1. 4H-silicon carbide, O_{i}-C_{i} associate, 4H polytype, charge +1, spin 1/2, about Cs symmetry, nucleus: C with 2 C at 1.44 to 1.48 Å and 1 Si at 1.72 Å, part of the defect and with the most spin: PBEsol on HSE06 geometries ¹³C Fermi contact term a 31.9 MHz, dipolar ¹³C hyperfine coupling constant T (A∥ = a_iso + 2T) 43.5 MHz, ∫(ρ↑ − ρ↓) dV over the atom's Voronoi cell 0.429 electrons
2. gas-phase ion-pair formation e⁻ + BCl2(acac) → BCl(acac)⁺ + Cl⁻ + e⁻, acac: acetylacetonato: PBE0-D3(BJ)//ωB97X-D3(BJ) (remark: not checked against measurements) thermodynamic threshold (T = 0 K) 5.95 eV
3. clean (100) surface of silicon with p(2×2) ordering of buckled dimers, Si atom (in SiH3; bonded to 3 H, and to Si of the surface) of reacted SiH4 (split into SiH3 (on Si) and H (on Si)), θ = 0.85 nm⁻²: HSE06 ΔSCF on r2SCAN+rVV10 geometries (remark: not checked against measurements; other products may be lower) Si 2p3/2 core-level shift with respect to Si bound to 4 H atoms in gaseous SiH4 -1.81 eV
4. the gas-phase dissociative electron attachment e⁻ + CBrI3 → CI3 + Br⁻: r2SCAN-D4//ωB97X-D3(BJ) (remark: not checked against measurements) thermodynamic threshold (T = 0 K) -1.35 eV
5. the gas-phase dissociative ionization e⁻ + Si(nPr)Cl3 → SiCl3⁺ + nPr + 2 e⁻: PBE0-D3(BJ)//ωB97X-D3(BJ) (remark: not checked against measurements) thermodynamic threshold (T = 0 K) 11.68 eV
6. charge-compensated La-doped tetragonal Hf0.5Zr0.5O2 (P42/nmc) with La on 12.5% of cation sites and vacancies on 3.12% of O sites, fully relaxed, single Hf14Zr14La4O62 SQS: HSE06 hybrid DFT (remark: not checked against measurements; the tetragonal cell is distorted, and is tetragonal only on average) computed bandgap (counting any defect levels) 5.60 eV
7. amorphous Si3N4 slab terminated by NH2 (4.3 nm⁻²) and NH (4.3 nm⁻²), surface N atom (bonded to 2 H and Si, and to Ti of the adsorbate; donating 2 H bonds to N; 0.8 Å below the adsorbate-free surface's top heavy atom) beside intact adsorbed Ti(NMe2)4, θ = 0.86 nm⁻²: r2SCAN+rVV10 (remark: one small patch, and a learned potential made the glass; the surface is metastable, as it has a lower form; partly dissociated, with a bond stretched by over 18%; a bond of the surface opens) minimum bond distance r_min(N–H) 1.02 Å, maximum bond distance r_max(N–H) 1.04 Å, N-Si bond distance 1.75 Å, N–Ti bond length to the adsorbate 2.30 Å, shortest H···N distance as hydrogen-bond donor 1.81 Å
8. unsupported 6-cation-layer (100) slab cleaved from ferroelectric o-ZrO2 (Pca21), polar axis: c, adsorbed HF: 1 per face, cell area: 26 Å²: r2SCAN+rVV10 (remark: not checked against measurements; sensitive to the arrangement of H) abs. face-to-face vacuum-level offset 0.00 eV, IE shift vs. bare film (from bulk Ev, avg. of both faces) 0.21 eV
9. bare Mo(110), tricarbonyl(cycloheptatriene)molybdenum adsorbed on a full inhibitor layer of bis(dimethylamino)dimethylsilane (bound by SiMe2(NMe2)2 → SiC6H17N2* + ½ H2; 2.0 per nm²), 1.54 nm² cell: rev-vdW-DF2//r2SCAN+rVV10 (remark: not checked against measurements; it binds more strongly between the inhibitors) energy of molecular adsorption, with negative values meaning bound -0.59 eV
10. wurtzite AlN with Y on 33.3% of the cation sites, (0001) film at +3% biaxial strain, one quasi-random Al32Y16N48 cell: DFT (PBEsol) (remark: the same calculation in r2SCAN+rVV10 missed its lab check) high-frequency dielectric constant perpendicular to the c axis 5.71, ε∞ parallel to c 5.87
11. CH2NH* → CH2N* + H* on the Si-terminated tetragonal WSi2(112) surface: harmonic transition-state theory on RPBE//rev-vdW-DF2 log10 k_fwd (s⁻¹) at 200 °C -0.5, log10 k_fwd (s⁻¹) at 300 °C 1.8, log10 k_fwd (s⁻¹) at 400 °C 3.4, log10 of the reverse rate coefficient in s⁻¹ per surface site at 300 °C, for unit coverages of the reacting species -0.5, common logarithm of the reaction probability per molecule striking the surface from the gas at 300 °C -5.8
12. reaction Al(CH3CH(CH2)CH3)2(EtCp)* → Al(CH3CH(CH2)CH3)(EtCp)* + CH3CH(CH2)CH3* on Al/Ir-terminated IrAl(110): harmonic transition-state theory on optB88-vdW//rev-vdW-DF2 (remark: the same calculation in rev-vdW-DF2 missed its lab check on barriers; only an estimate, as no saddle converged) log10 k_fwd (s⁻¹) at 200 °C 7.5, log10 k_fwd (s⁻¹) at 300 °C 8.6, log10 k_fwd (s⁻¹) at 400 °C 9.3, log10 of the reverse rate coefficient in s⁻¹ per surface site at 300 °C, for unit coverages of the reacting species 4.2, common logarithm of the reaction probability per molecule striking the surface from the gas at 300 °C 0.0
13. wurtzite ZnO (P63mc), Al on Zn's site next to N on O's site, charge 0, Cs symmetry, local vibrational mode: the 5th highest of 9: r2SCAN meta-GGA (remark: its lab check passed, but had no case like this; may lie within the host's longitudinal optical band) harmonic wavenumber shift Δν for ¹⁵N-for-¹⁴N substitution at the defect's nitrogen atom -15.4 1/cm
14. electron-impact dissociative attachment of WCl2Br2 gas forming WCl2Br and Br⁻: ωB97M-V//ωB97X-D3(BJ) (remark: not checked against measurements) thermodynamic threshold (T = 0 K) -0.11 eV
15. elementary step *HCHO → *HCO + *H on tetragonal-phase MoSi2(110) with mixed Mo/Si termination: RPBE//rev-vdW-DF2 (remark: not checked against measurements) ΔE_rxn (species adsorbed separately) 0.08 eV
16. the gas-phase ligand exchange AlH(CH3)2 + Al(C2H5)3 → Al(C2H5)(CH3)2 + AlH(C2H5)2: ωB97X-D3(BJ) Al–H bond distance (reacting bond, first reactant) 1.59 Å, Mayer's bond order for the reacting aluminum-hydrogen bond in the first-listed reactant 0.94, atomic charge of Al in the first reactant from Hirshfeld population analysis 0.55 e, reacting Al-C bond distance in reactant 2 1.96 Å, MBO of the reacting Al–C bond in reactant 2 1.03, Hirshfeld partial charge on the Al atom of the second reactant 0.57 e